Calculated properties

Within PET-OMat-S (machine-learned potential), NbRu$_2$ (#71) is found to have an incompressibility of 231 GPa.
AgAu$_2$Cu$_2$ (#12) was studied in EAM (force field) (remark: doubtful: it relaxed to a cell whose proportions differ from the given one's by over 8%), where its incompressibility equals 142 GPa.
Within LDA, Li3SbS3Te (R3m) is found to have an incompressibility of 9 GPa.
Y$_6$Pd$_2$LiZn$_3$ (#107) was studied in MACE-MPA-0 (machine-learned potential), where its incompressibility equals 58 GPa.
MoWAu8 (Cmmm) was studied in PET-MAD-S 1.6 (machine-learned potential), where its incompressibility equals 130 GPa.
Within PBEsol, Sc6AsP2S3 (C2/m) is found to have an incompressibility of 102 GPa.
Within PET-OMat-S (machine-learned potential), Eu$_4$Pt (#10) is found to have an incompressibility of 18 GPa.
LiSrSb (#129) was studied in PET-MAD-S 1.6 (machine-learned potential), where its incompressibility equals 35 GPa.
Within PBEsol, MgScRuCu (#216) is found to have an incompressibility of 116 GPa.
TlAlCl$_2$F$_4$ (#12) was studied in PBEsol, where its incompressibility equals 25 GPa.
Sr$_2$CuAl (#160) was studied in PET-OMat-S (machine-learned potential), where its incompressibility equals 26 GPa.
ScCuSe$_2$ (#164) was studied in MACE-MPA-0+D3(BJ) (machine-learned potential), where its incompressibility equals 85 GPa.
Within EAM (force field), MoPd$_3$ (#139) is found to have an incompressibility of 148 GPa.
Ga$_4$PAs$_2$Sb (#115) was studied in PBEsol, where its incompressibility equals 67 GPa.
TiIrRuGe (#119) was studied in PET-OMat-S (machine-learned potential), where its incompressibility equals 221 GPa.
Within MACE-MPA-0 (machine-learned potential), Ta$_4$RhCu (#65) is found to have an incompressibility of 198 GPa.